| formula | symmetry | system | theory | V/N [A^3/atom] |
|---|---|---|---|---|
| ZrRuC | P-62m | -2.4% biaxial strain in the (11-20) plane | PET-OMat-S (machine-learned potential) | 12.4 |